Calculated properties

Crystal & System & Functional & Remark & Result \\
\hline
amorphous oxide with a metal composition of In:Ga:Zn = 5:1:6 & O atom (bonded to 1 In and 3 Zn; 3.09 Å from the defect) at interstitial H (charge -1; as a hydroxyl; nearest metals Zn at 2.3 Å, In at 2.5 Å, Ga at 2.8 Å, In at 3.0 Å and Zn at 3.2 Å) & LAK on r²SCAN geometries & such values missed their lab check; a learned potential made the glass; it may ionize in a larger cell; metals trap two of the electrons, and in HSE06 such forms are almost never as stable as charge +1; includes a lasting rearrangement of the glass & quadrupole coupling C_Q of ¹⁷O 2.34 MHz \\
Al(CH3CH(CH2)CH3)2Cl adsorbed on Al/Cu-terminated θ-CuAl2(101) & - & rev-vdW-DF2 & this method missed its lab check & adsorption energy (negative if bound) -1.54 eV; formation energy (against Al(s), CH4(g), HCl(g) and H2(g)) 2.46 eV \\
rock salt ZnO with Si on 4.17% of the cation sites and compensating vacancies on 4.17% of the cation sites & stress-free, one quasi-random Zn44Si2O48 cell & r²SCAN+rVV10 & not checked against measurements & lattice constant a 4.238 Å \\
reaction of In(OH)2Cl with H2O to form In(OH)3 and HCl in the gas phase & - & ωB97X-D3(BJ) & - & In-O distance (new bond in the first product) 1.97 Å; In-O Mayer bond order (new bond in the first product) 1.04; Hirshfeld charge on the In in the first product 0.83 e; H-Cl distance (new bond in the second product) 1.28 Å; H-Cl Mayer bond order (new bond in the second product) 0.99 \\